DFT results

## YLuSi2O7 [C2, No. 5]
r²SCAN results
atomic volume: 13 Å³ per atom

## Ga2PCl [P3m1]
rev-vdW-DF2 results
atomic volume: 27 Å³ per atom